Computed values

* reaction CCHCH2CC* + O* → CCHCHCC* + OH* on the Ru(0001) surface: optB88-vdW//rev-vdW-DF2 (remark: the same calculation in rev-vdW-DF2 missed its lab check) Ea relative to separately adsorbed reactants 1.60 eV
* conversion of surface-bound cyclo[C(CHCH2)CHCH(O)CHCHCH] to cyclo[C(CCH2)CHCH(O)CHCHCH] by O adatoms, with OH* as co-product, on Mo(111): optB88-vdW//rev-vdW-DF2 (remark: the same calculation in rev-vdW-DF2 missed its lab check) Ea relative to separately adsorbed reactants 1.10 eV
* the reaction CH2NC(CH3)NC* + O* → CHNC(CH3)NC* + OH* on Rh(111): rev-vdW-DF2 (remark: this method missed its lab check) Ea relative to separately adsorbed reactants 1.03 eV
* step NH3* + F* → NH2* + HF* on Ir(111) with a preadsorbed F coverage of 7.8 nm⁻², supercell area of 1.03 nm²: RPBE//rev-vdW-DF2 (remark: a lower path, on which other bonds change too, may exist) Ea relative to separately adsorbed reactants 1.60 eV, difference in gas-referenced transition-state energy between the covered and clean surfaces (covered − clean) -0.19 eV
* reaction Mo(Cp)* + H* → Mo* + CpH* on Si-terminated hexagonal MoSi2(10-11): optB88-vdW//rev-vdW-DF2 (remark: the same calculation in rev-vdW-DF2 missed its lab check; only an estimate, as no saddle converged) Ea relative to separately adsorbed reactants 3.01 eV
* reaction TaCl5* + AlI2* → TaCl4* + AlClI2* on the Al-terminated Al3Ta(110) surface: RPBE//rev-vdW-DF2 Ea relative to separately adsorbed reactants 0.29 eV